{"compound": "NaNbO3", "space_group": "R3c", "method": "PBEsol", "formation enthalpy [eV per atom]": -2.61, "experiment": "NaNbO3 (Pbcm): formation enthalpy -1315.9 kJ/mol, or -2.7277 eV/atom (298 K)"}
{"compound": "LiBC5", "space_group": "Amm2", "method": "PET-OMAD-S (machine-learned potential)", "formation enthalpy [eV per atom]": -0.14}